Formula & Space group & Method & Result \\
\hline
rhombohedral AcI$_{2}$F & R3m, No. 160 & r2SCAN+rVV10 & enthalpy of formation -2.80 eV per atom \\
BaLaCuO2(BO3) & P4bm & HSE & computed smallest direct gap 3.53 eV \\